monoclinic Zr3O3N2 [C2, no. 5] by r2SCAN -> ρ 5.03 g/cc, energy above the convex hull of competing phases 61 meV/atom, cohesion energy 7.25 eV/atom
monoclinic Pd5CuAu3In [C2/m, no. 12] by r2SCAN -> ρ 13.65 g/cc, energy above the convex hull of competing phases 44 meV/atom, cohesion energy 3.94 eV/atom, density of states at the Fermi level 0.38 per eV per atom
orthorhombic HfZrO4 [Pban, no. 50] by r2SCAN -> ρ 8.25 g/cc, energy above the convex hull of competing phases 38 meV/atom, cohesion energy 7.64 eV/atom
trigonal La4Nd2O9 [P-3m1, no. 164] by r2SCAN -> ρ 6.79 g/cc, energy above the convex hull of competing phases 5 meV/atom
RhBO3 [P21/m] by r2SCAN -> ρ 5.51 g/cc, energy above the convex hull of competing phases 218 meV/atom, cohesion energy 5.57 eV/atom
rhombohedral ScSiS3 [R-3, no. 148] by r2SCAN -> ρ 2.54 g/cc, cohesion energy 4.89 eV/atom
tetragonal Mo3Au2Si4 [I4/mmm, no. 139] by r2SCAN -> ρ 10.06 g/cc, cohesion energy 4.90 eV/atom, density of states at the Fermi level 0.579 per eV per atom
monoclinic Li4Ca3Si2N6 [C2/m, no. 12] by r2SCAN+rVV10 -> ρ 2.88 g/cc, energy above the convex hull of competing phases 8 meV/atom, cohesion energy 4.63 eV/atom
monoclinic Y2HfS5 [C2/c, no. 15] by r2SCAN -> ρ 4.33 g/cc, energy above the convex hull of competing phases 64 meV/atom, cohesion energy 5.79 eV/atom
tetragonal OsBeSi [I4mm, no. 107] by r2SCAN -> ρ 11.14 g/cc, energy above the convex hull of competing phases 7 meV/atom, cohesion energy 6.04 eV/atom
orthorhombic BaPdCu [Imma, no. 74] by r2SCAN+rVV10 -> ρ 8.27 g/cc, energy above the convex hull of competing phases 115 meV/atom, cohesion energy 3.86 eV/atom, density of states at the Fermi level 0.30 per eV per atom
monoclinic In4B9N13 [Cm, no. 8] by r2SCAN -> ρ 4.04 g/cc, energy above the convex hull of competing phases 78 meV/atom, cohesion energy 5.81 eV/atom
hexagonal Cu2Ta3HS6 [P63/mcm, no. 193] by r2SCAN+rVV10 -> ρ 7.82 g/cc, energy above the convex hull of competing phases 97 meV/atom, cohesion energy 5.39 eV/atom
Cs12Ag5BiCuV5Te24 [F222] by r2SCAN+rVV10 -> ρ 5.13 g/cc, energy above the convex hull of competing phases 52 meV/atom, cohesion energy 3.14 eV/atom
trigonal Ag2AuSc3O6 [P-3m1, no. 164] by r2SCAN -> ρ 6.46 g/cc, cohesion energy 5.67 eV/atom
tetragonal BaLa9Ge2S8 [P4/nmm, no. 129] by r2SCAN -> ρ 5.44 g/cc, energy above the convex hull of competing phases 18 meV/atom, cohesion energy 5.60 eV/atom, density of states at the Fermi level 0.39 per eV per atom
cubic Cs2AgInCl6 by r2SCAN+rVV10 -> ρ 4.11 g/cc, energy above the convex hull of competing phases -20 meV/atom, cohesion energy 3.28 eV/atom
tetragonal Ba16Cu7Hf2Te7O48 [P4/mmm, no. 123] by r2SCAN+U -> ρ 7.05 g/cc
CdMnO2 [R-3m] by r2SCAN+U -> ρ 6.89 g/cc, energy above the convex hull of competing phases 17 meV/atom
Mg2V2O7 [P-1] by r2SCAN -> ρ 3.28 g/cc, energy above the convex hull of competing phases 9 meV/atom, cohesion energy 5.74 eV/atom [experimental value: density 3.26 g/cm³ (triclinic, calculated from unit cell, X-ray)]
cubic Rb2CuScF6 [Fm-3m, no. 225], no spin by r2SCAN+U -> ρ 4.25 g/cc
MgZnI4 [Pnma] by r2SCAN+rVV10 -> ρ 4.60 g/cc, energy above the convex hull of competing phases 38 meV/atom, cohesion energy 2.44 eV/atom
CuPt-ordered InGaAs2 [R3m] by r2SCAN+rVV10 -> ρ 5.48 g/cc, energy above the convex hull of competing phases 34 meV/atom, cohesion energy 3.31 eV/atom
PbNiO2 [Imma] by r2SCAN -> ρ 9.31 g/cc, energy above the convex hull of competing phases 119 meV/atom, cohesion energy 4.38 eV/atom
orthorhombic LaThB4C2 [Pbam, no. 55] by r2SCAN -> ρ 7.48 g/cc, energy above the convex hull of competing phases 96 meV/atom, cohesion energy 6.71 eV/atom, density of states at the Fermi level 0.31 per eV per atom
scheelite ScVO4 by r2SCAN -> ρ 4.25 g/cc, energy above the convex hull of competing phases 24 meV/atom, cohesion energy 6.46 eV/atom [experimental value: ScVO4 (I41/amd): density 3600 kg/m³]
cubic Mg3CoO4 [Pm-3m, no. 221] by r2SCAN+U -> ρ 4.33 g/cc, energy above the convex hull of competing phases -2 meV/atom
NdPaO4 [I41/amd] by r2SCAN -> ρ 8.91 g/cc, energy above the convex hull of competing phases 23 meV/atom
orthorhombic LiTaNb2 [Cmme, no. 67] by r2SCAN -> ρ 8.46 g/cc, energy above the convex hull of competing phases 95 meV/atom, cohesion energy 5.51 eV/atom, density of states at the Fermi level 1.04 per eV per atom
orthorhombic SrNdGaO4 [Pnma, no. 62] by r2SCAN -> ρ 5.40 g/cc, energy above the convex hull of competing phases 12 meV/atom
tetragonal Ba7B30 [P4/mmm, no. 123] by r2SCAN+rVV10 -> ρ 4.33 g/cc, energy above the convex hull of competing phases 33 meV/atom, cohesion energy 5.98 eV/atom, density of states at the Fermi level 0.06 per eV per atom
triclinic Ba15LaAcSn15O48 [P1, no. 1] by B3LYP -> ρ 6.95 g/cc, energy above the convex hull of competing phases 29 meV/atom